DFT results

formula  theory  result
O* on the Os(0001)-supported Rh monolayer with -3% applied strain  PET-MAD (a learned potential)  O adsorption energy at 1/4 ML -2.60 eV; O adsorption energy from 1/4 to 1/2 ML -2.09 eV; O adsorption energy from 1/2 to 1 ML -0.826 eV; upright O vibration at 1/4 ML 496 cm⁻¹
O adsorbed on the Cu/Ni/Cu(111) sandwich structure  PET-MAD (a learned potential)  O adsorption energy at 1/4 ML -2.55 eV; O adsorption energy from 1/4 to 1/2 ML -1.32 eV; O adsorption energy from 1/2 to 1 ML 0.329 eV; upright O vibration at 1/4 ML 483 cm⁻¹
O/Ru(0001) system at an applied strain of +1%  PET-MAD (a learned potential)  O adsorption energy at 1/4 ML -3.73 eV; O adsorption energy from 1/4 to 1/2 ML -3.43 eV; O adsorption energy from 1/2 to 1 ML -2.46 eV; upright O vibration at 1/4 ML 504 cm⁻¹
O/Nb(110) system at an applied strain of -2%  r2SCAN (VASP)  O adsorption energy at 1/4 ML -5.01 eV; O adsorption energy from 1/4 to 1/2 ML -4.71 eV; change in work function at 1/4 ML -0.07 eV; upright O vibration at 1/4 ML 491 cm⁻¹
oxygen on a monolayer of Re on Ni on Pd(111) at -4.9% strain  r2SCAN (our DFT code)  O adsorption energy at 1/4 ML -3.16 eV; O adsorption energy from 1/4 to 1/2 ML -3.10 eV; O adsorption energy from 1/2 to 1 ML -2.89 eV; upright O vibration at 1/4 ML 564 cm⁻¹
O/Ag(111) system at an applied strain of +3%  PET-MAD (a learned potential)  O adsorption energy at 1/4 ML -1.59 eV; O adsorption energy from 1/4 to 1/2 ML -0.426 eV; O adsorption energy from 1/2 to 1 ML 0.926 eV; upright O vibration at 1/4 ML 329 cm⁻¹
O/Zr(0001) system at an applied strain of +4%  HSE06 (our DFT code)  O adsorption energy at 1/4 ML -6.41 eV; change in work function at 1/4 ML -0.23 eV
oxygen on Sc(0001) at -4% strain  r2SCAN (our DFT code)  O adsorption energy at 1/4 ML -6.58 eV; O adsorption energy from 1/4 to 1/2 ML -6.63 eV; O adsorption energy from 1/2 to 1 ML -6.72 eV; change in work function at 1/4 ML -0.03 eV; upright O vibration at 1/4 ML 335 cm⁻¹
O/Pt(111) system at an applied strain of -0.5%  HSE06 (our DFT code, free layers: 2, k points: 12, layers: 4, spin orbit: False)  O adsorption energy at 1/4 ML -1.13 eV; O adsorption energy from 1/4 to 1/2 ML -0.487 eV; O adsorption energy from 1/2 to 1 ML 1.11 eV; change in work function at 1/4 ML 0.17 eV
oxygen adsorbed on a single atomic layer of platinum over osmium on technetium (0001) subjected to +4% strain  BEEF-vdW (Quantum ESPRESSO, free layers: 2, layers: 4)  O adsorption energy at 1/4 ML -0.947 eV; O adsorption energy from 1/4 to 1/2 ML -0.462 eV; O adsorption energy from 1/2 to 1 ML 0.396 eV; upright O vibration at 1/4 ML 405 cm⁻¹
O/Au(111) system at an applied strain of +2%  HSE06 (VASP)  O adsorption energy at 1/4 ML 0.275 eV; change in work function at 1/4 ML 0.72 eV
O on Re/Ru/Re(0001) (ε = +1%)  r2SCAN (VASP, four layers)  O adsorption energy at 1/4 ML -3.77 eV; O adsorption energy from 1/4 to 1/2 ML -3.67 eV; O adsorption energy from 1/2 to 1 ML -3.35 eV; change in work function at 1/4 ML 0.01 eV
O/W(110) system at an applied strain of +2%  r2SCAN (our DFT code)  O adsorption energy at 1/4 ML -4.44 eV; O adsorption energy from 1/4 to 1/2 ML -4.38 eV; O adsorption energy from 1/2 to 1 ML -3.79 eV; change in work function at 1/4 ML -0.035 eV; upright O vibration at 1/4 ML 505 cm⁻¹
O on Pt/Os/Pt(111) (ε = +0.5%)  the mean of r2SCAN and BEEF-vdW  O adsorption energy at 1/4 ML -0.879 eV; O adsorption energy from 1/4 to 1/2 ML -0.337 eV; O adsorption energy from 1/2 to 1 ML 0.526 eV; upright O vibration at 1/4 ML 435 cm⁻¹; energy of swapping the top two layers under oxygen -0.35 eV/atom
oxygen on a monolayer of Re on Os(0001) at +6% strain  PET-MAD (a learned potential)  O adsorption energy at 1/4 ML -4.95 eV; O adsorption energy from 1/4 to 1/2 ML -4.85 eV; O adsorption energy from 1/2 to 1 ML -4.08 eV; upright O vibration at 1/4 ML 499 cm⁻¹
oxygen on a monolayer of Th on Pb on Th(111) at +2% strain  PET-MAD (a learned potential)  O adsorption energy at 1/4 ML -7.05 eV; O adsorption energy from 1/4 to 1/2 ML -6.73 eV; O adsorption energy from 1/2 to 1 ML -6.86 eV; upright O vibration at 1/4 ML 411 cm⁻¹
oxygen on a monolayer of Pt on Ir on Pd(111) at +0.5% strain  BEEF-vdW (Quantum ESPRESSO)  O adsorption energy at 1/4 ML -0.887 eV; O adsorption energy from 1/4 to 1/2 ML -0.529 eV; O adsorption energy from 1/2 to 1 ML 0.191 eV; upright O vibration at 1/4 ML 407 cm⁻¹
O on Al/Ru/Al(111) (ε = +2%)  PET-MAD (a learned potential)  O adsorption energy at 1/4 ML -5.47 eV; O adsorption energy from 1/4 to 1/2 ML -5.70 eV; O adsorption energy from 1/2 to 1 ML -6.15 eV; upright O vibration at 1/4 ML 352 cm⁻¹
oxygen on Ni(111)  r2SCAN (our DFT code)  O adsorption energy at 1/4 ML -2.42 eV; O adsorption energy from 1/4 to 1/2 ML -1.70 eV; O adsorption energy from 1/2 to 1 ML 0.0172 eV; change in work function at 1/4 ML 0.89 eV; upright O vibration at 1/4 ML 514 cm⁻¹
O on Pt/Zn/Pt(111) (ε = +3%)  r2SCAN (VASP, four layers)  O adsorption energy at 1/4 ML -0.749 eV; change in work function at 1/4 ML 0.18 eV; upright O vibration at 1/4 ML 430 cm⁻¹
oxygen on Pd(111)  HSE06 (our DFT code, free layers: 2, k points: 12, layers: 4)  O adsorption energy at 1/4 ML -1.34 eV; O adsorption energy from 1/4 to 1/2 ML -0.471 eV; O adsorption energy from 1/2 to 1 ML 1.30 eV; change in work function at 1/4 ML 0.66 eV
O* on the Pt(111)-supported Mo monolayer with +3% applied strain  PET-MAD (a learned potential)  O adsorption energy at 1/4 ML -5.61 eV; O adsorption energy from 1/4 to 1/2 ML -5.63 eV; O adsorption energy from 1/2 to 1 ML -4.83 eV; upright O vibration at 1/4 ML 485 cm⁻¹
O/Ir(111) system at an applied strain of +2.8%  the mean of r2SCAN and BEEF-vdW  O adsorption energy at 1/4 ML -1.84 eV; change in work function at 1/4 ML 0.08 eV; upright O vibration at 1/4 ML 430 cm⁻¹; energy of swapping the top two layers under oxygen 0.00 eV/atom
oxygen on a monolayer of Be on Os on Pd(111) at -1% strain  PET-MAD (a learned potential)  O adsorption energy at 1/4 ML -6.72 eV; O adsorption energy from 1/4 to 1/2 ML -6.27 eV; O adsorption energy from 1/2 to 1 ML -5.48 eV; upright O vibration at 1/4 ML 548 cm⁻¹
O/Al(111) system at an applied strain of -3%  the mean of r2SCAN and BEEF-vdW  O adsorption energy at 1/4 ML -4.37 eV; O adsorption energy from 1/4 to 1/2 ML -4.50 eV; O adsorption energy from 1/2 to 1 ML -4.85 eV; change in work function at 1/4 ML 0.06 eV; upright O vibration at 1/4 ML 404 cm⁻¹; energy of swapping the top two layers under oxygen 0.00 eV/atom
chemisorbed O on 1 ML of Tc on Co-covered Ru(0001)  PET-MAD (a learned potential)  O adsorption energy at 1/4 ML -4.50 eV; O adsorption energy from 1/4 to 1/2 ML -4.23 eV; O adsorption energy from 1/2 to 1 ML -3.96 eV; upright O vibration at 1/4 ML 511 cm⁻¹
O* on the Pd(111)-supported Mo monolayer with +1.5% applied strain  PET-MAD (a learned potential)  O adsorption energy at 1/4 ML -5.37 eV; O adsorption energy from 1/4 to 1/2 ML -5.35 eV; O adsorption energy from 1/2 to 1 ML -4.64 eV; upright O vibration at 1/4 ML 475 cm⁻¹
oxygen adsorbed on a single atomic layer of osmium over silver on platinum (111) subjected to +5% strain  PET-MAD (a learned potential)  O adsorption energy at 1/4 ML -5.68 eV; O adsorption energy from 1/4 to 1/2 ML -3.91 eV; O adsorption energy from 1/2 to 1 ML -3.05 eV; upright O vibration at 1/4 ML 321 cm⁻¹
O on Al/Zn/Al(111) (ε = +2%)  the mean of r2SCAN and BEEF-vdW  O adsorption energy at 1/4 ML -4.62 eV; change in work function at 1/4 ML 0.12 eV; energy of swapping the top two layers under oxygen 1.0 eV/atom
O* on the Cu(111)-supported Ru monolayer with +1.5% applied strain  PET-MAD (a learned potential)  O adsorption energy at 1/4 ML -3.50 eV; O adsorption energy from 1/4 to 1/2 ML -3.45 eV; O adsorption energy from 1/2 to 1 ML -2.31 eV; upright O vibration at 1/4 ML 570 cm⁻¹
O on Re(0001)  HSE06 (our DFT code)  O adsorption energy at 1/4 ML -3.80 eV; O adsorption energy from 1/4 to 1/2 ML -3.78 eV
atomic oxygen on the Al monolayer supported on Os(0001)  PET-MAD (a learned potential)  O adsorption energy at 1/4 ML -5.33 eV; O adsorption energy from 1/4 to 1/2 ML -5.41 eV; O adsorption energy from 1/2 to 1 ML -6.16 eV; upright O vibration at 1/4 ML 484 cm⁻¹